DFT results

| Compound | Case | Theory | Remark | Highest stable charge [e] |
|---|---|---|---|---|
| anosovite-type Ta₃N₅ | substitutional Pt impurity at the Ta site (PtTa), on the 8f site with 6 N neighbours at a mean 2.09 Å | r2SCAN with HSE06 band edges | a further charge may be stable | 3 |
| bixbyite Sc₂O₃ | substitutional Co impurity at the Sc site (CoSc), on the 8a site with 6 O neighbours at a mean 2.12 Å | DD-RSH-CAM | the carriers may be the host's own; a charge may not be stable; a further charge may be stable; this method missed its lab check | 4 |